First-principles data

1. bare amorphous Al2O3, surface O atom (bonded to 2 Al, and to Al of the adsorbate; 0.2 Å above the adsorbate-free surface's top heavy atom) beside intact adsorbed AlCl3, coverage 0.90 per nm²: HSE06 ΔSCF on r2SCAN+rVV10 geometries (remark: its lab check passed, but had no case like this; one small patch, and a learned potential made the glass; partly dissociated, with a bond stretched by over 18%; a bond of the surface opens) O 1s core-level binding energy (CLBE, from the surface's pre-adsorption vacuum level, aligned to one measured peak) 537.20 eV, binding energy offset of the oxygen 1s photoemission peak from the substrate's own peak 0.38 eV
2. (101)-oriented α-cristobalite SiO2 with a single-silanol surface concentration of 4.9 × 10¹⁴ cm⁻², surface O atom (bonded to Si; accepting an H bond from F; 0.1 Å above the adsorbate-free surface's top heavy atom) beside reacted atomic F (turned into HF (with H from the slab, with no bond to the surface)), areal coverage of 0.61 per square nanometer: r2SCAN ΔSCF on r2SCAN+rVV10 geometries (remark: its lab check passed, but had no case like this; other products may be lower; less sure, as electrons probably drifted into a level that the hole pulls down; about the mean of a spin-split line) O 1s core-level binding energy (CLBE, from the surface's pre-adsorption vacuum level, aligned to one measured peak) 539.00 eV, binding energy offset of the oxygen 1s photoemission peak from the substrate's own peak 1.03 eV, final-state relaxation term in BE(O 1s) − BE(substrate O 1s) -0.87 eV
3. fluorine-terminated m-HfO2(001) with a bridging F density of 7.6 nm⁻², O atom (bonded to H and O, and to Hf of the surface; donating an H bond to F, donating an H bond to O; one of 2 alike) of intact adsorbed H2O2, areal coverage of 0.95 per square nanometer: HSE06 ΔSCF on r2SCAN+rVV10 geometries (remark: its lab check passed, but had no case like this; one of several forms of this termination; the surface is metastable, as it has a lower form; less sure, as electrons probably drifted into a level that the hole pulls down) O 1s core-level binding energy (CLBE, from the surface's pre-adsorption vacuum level, aligned to one measured peak) 540.48 eV, binding energy offset of the oxygen 1s photoemission peak from the substrate's own peak 4.00 eV
4. clean m-ZrO2(-111), surface O atom (bonded to 2 Zr, and to Ti of the adsorbate; level with the adsorbate-free surface's top heavy atom; one of 2 alike) beside the adsorbed product of the step TiCl3* → TiCl2* + Cl* (earlier: TiCl4 dissociates at its bond to Cl), areal coverage of 0.75 per square nanometer: HSE06 ΔSCF on r2SCAN+rVV10 geometries (remark: its lab check passed, but had no case like this; the product may have lower forms) O 1s core-level binding energy (CLBE, from the surface's pre-adsorption vacuum level, aligned to one measured peak) 535.94 eV, binding energy offset of the oxygen 1s photoemission peak from the substrate's own peak 0.76 eV